{"compound": "InGaZnO4 in the amorphous phase", "system": "Zn atom (neighbours O at 1.90, 1.96 and 1.99 Å; H at 1.63 Å; nearest metal Ga at 2.95 Å; 1.63 Å from the defect) at an O vacancy holding one H (charge +1; as H on metal; the missing O was bonded to 3 In and 1 Zn; nearest metals Zn at 1.8 Å, In at 2.2 Å, In at 2.3 Å, In at 2.5 Å and Zn at 3.0 Å)", "method": "LAK on r²SCAN geometries", "remark": "such values missed their lab check; a learned potential made the glass", "QCC C_Q for Zn-67 [MHz]": -14.2, "quadrupolar asymmetry parameter ηQ": 0.58}